Formula & System & Method & Remark & Result \\
\hline
wet-etch step in which aqueous HF2⁻ breaks the Ge-O bond of the GeO2 cluster model GeCl3-OGeH3 & 3 extra explicit H2O, [etchant] = 1 M, associative pathway & ωB97M-V/SMD//B3LYP-D4 & this method missed its lab check; rough, as its top isn't a saddle & gas-phase electronic part of the Gibbs energy barrier at 25 °C -17.2 kJ/mol; continuum solvation part of the Gibbs energy barrier at 25 °C 0.2 kJ/mol; zero-point part of the Gibbs energy barrier at 25 °C 2.7 kJ/mol; thermal enthalpy part of the Gibbs energy barrier at 25 °C 3.2 kJ/mol; entropic (-TΔS) part of the Gibbs energy barrier at 25 °C 50.2 kJ/mol \\
hydroxylated α-Al2O3(0001), with 15.3 bridging OH per nm² & C atom (bonded to 3 H and C; one of 2 alike) of intact adsorbed ZnEt2, coverage 0.73 per nm² & r2SCAN ΔSCF on r2SCAN+rVV10 geometries & not checked against measurements & core-level C 1s binding-energy shift (relative to C bonded to 3 H and C in gaseous ZnEt2) -1.47 eV; initial-state part of the C 1s shift (relative to C bonded to 3 H and C in gaseous ZnEt2) -0.56 eV; final-state (screening) part of the C 1s shift (relative to C bonded to 3 H and C in gaseous ZnEt2) -0.91 eV \\
bare Cu(100) & ordered monolayer of the phosphonic acid C11H25O3P (R-PO(OH)2 → RPO3H* + ½ H2, R = undecyl), 4.51 molecules per nm², 2 per cell & optB88-vdW on rev-vdW-DF2 geometries & not checked against measurements & reaction energy per molecule (from the uncoated surface and the gas, negative if favourable) -3.11 eV \\
MoO2I2* + H* → MoO2I* + HI* on Mo(110) & - & rev-vdW-DF2 & this method puts whole depositions too far uphill; a bond is so stretched that an adsorbate may be little more than its pieces & reaction energy (each species adsorbed separately) 2.09 eV \\